First-principles data

Crystal & Space group & System & Theory & Remark & Formation enthalpy [eV per atom] & experiment \\
\hline
Ba2Mg2BiSbH2 & P4mm, tetragonal & 1/1 superlattice & PBEsol & - & -0.7 & - \\
theta-tantalum(III) nitride & - & - & HSE06 & - & -1.3 & TaN (phase not stated): formation enthalpy = -243.3 kJ/mol, or -1.261 eV/atom (298 K) \\
Ir2Ni4Al2C & P4/mmm, tetragonal & - & HSE06 & doubtful: it includes the strain energy of another functional's geometry & -0.4 & - \\
Hf2Zr3Rh & R-3m, rhombohedral & - & SevenNet-0 (machine-learned potential) & - & -0.1 & - \\
La2Ir3NiAs4 & P-4m2, tetragonal & - & MACE-MPA-0 (machine-learned potential) & - & -0.8 & - \\
TaCo2 & Fd-3m, cubic & - & r2SCAN & doubtful & -0.1 & - \\
GaBiS & C2/m, monoclinic & - & r2SCAN+D3(BJ) & - & -0.4 & - \\
ZrNbAl & P4/nmm, tetragonal & - & PBEsol & - & -0.3 & - \\